Calculated properties

Formula  Space group  Case  Method  Remark  Density of states within about 0.2 eV of the Fermi level [states/eV per atom]  Energy relative to the unstrained cell [meV/atom]
PdAg5Sn2  #25  under biaxial strain of +1% in the (100) plane  PBE  doubtful  0.284  1.358